DFT results

Crystal	Space group	Method	Result
Sc5GeS5	C2/m	r2SCAN	Sc 3d PDOS per atom integrated over occupied states 1.8; Ge 4s PDOS per atom integrated over occupied states 1.4; EF-referenced center of mass of the occupied Ge 4s partial DOS -8.92 eV; Ge 4p PDOS per atom integrated over occupied states 3.4; EF-referenced center of mass of the occupied Ge 4p partial DOS -2.21 eV; S 3p PDOS per atom integrated over occupied states 4.8
orthorhombic rubidium silver bromide Rb2AgBr3	Pnma	r²SCAN + spin-orbit coupling	magnitude of the valence-band spin splitting 0.00 meV; spin-splitting parameter α of the valence band 0.00 eV Å; SOC-induced conduction-band spin splitting 0.00 meV; spin-splitting strength α in the conduction band 0.00 eV Å